Simulation summary

Task: estimate the PBEsol ΔSCF on HSE06 geometries result for a Si atom (bonded to 4 Si at 2.35 to 2.36 Å; 8.6 Å into the Si from the interface) in a stack of SiO2/Si(111) (model 2) (remark: atoms' shifts narrowly missed their lab check; one small model of the interface; the frozen core made Si's shifts 12% too large in test molecules).
Answer: Si 2p CLS vs. mean BE inside the Si 0.00 eV, initial-state Si 2p core-level shift with respect to the average line position in the Si interior 0.00 eV and final-state contribution to the Si 2p core-level shift relative to the mean line inside the silicon 0.00 eV